First-principles data

CsLiCdO2 in P-1, (010) surface, 11.2 Å film | BLYP+D3(BJ) | computed band gap E_g: 1.53 eV
HfTiGe2Se8 in I-4 | TASK | computed band gap E_g: 0.00 eV
LiAuH2 in R-3m, (11-20)-oriented surface, 11.0 Å film | HSE12 (remark: doubtful: the k-points may have missed a band edge, or a crossing of bands) | computed band gap E_g: 1.88 eV
BaMgBiH in P4/nmm, (100)-oriented surface, 4.7 Å film | HISS | computed band gap E_g: 1.75 eV